According to r²SCAN+rVV10//rev-vdW-DF2, the reaction cyclo[CH(Si)CHCHCHCH]* → (Cp)* + Si* on Si-terminated CoSi2(111) (remark: not checked against measurements) has a reaction energy (each species adsorbed separately) of 0.21 eV.
According to r²SCAN+rVV10, the reaction GaMe3 → GaMe2* + Me* (dissociative adsorption) on uncovered Ir(111) surface (in-plane supercell area 1.02 nm²) (remark: not checked against measurements) has a reaction energy (from the separated reactants to the product) of -2.32 eV.
At the RPBE//rev-vdW-DF2 level, dissociation of adsorbed CH2CHCHC into CHCHCHC* and H* on Si-terminated C54 TiSi2(111) (remark: not checked against measurements; the surface itself rearranges) shows a reaction energy (each species adsorbed separately) of 0.27 eV.
According to r²SCAN+rVV10//rev-vdW-DF2, the fragmentation of adsorbed Ta(CH3O)5 into Ta(CH3O)4 and CH3O adspecies on Si-terminated TaSi2(10-12) (remark: this method puts whole depositions too far uphill) has a reaction energy (each species adsorbed separately) of -0.78 eV.